DFT results

Formula, Case, Theory, Remark, d(Ge–O) of the new bond in the product [Å], d(Si–H) of the new bond in the product [Å]
dimerized Si0.5Ge0.5(100)-(2×1) with all dimer atoms singly capped by hydrogen, "etch step (*Si)2(*SiH)Ge(OH) + H2O(g) + H2O(g) → (*Si)2Ge(OH)2 + *SiH2 + H2O(g) (H2O breaking the Ge-Si dimer bond, with a second H2O as the proton's relay), at the Ge that starts bonded to O at 1.81, Si at 2.40, Si at 2.41 and Si at 2.46 Å, whose 2.46 Å bond breaks, 1.22 nm² cell", r2SCAN+rVV10, one random arrangement of the alloy, 1.80, 1.48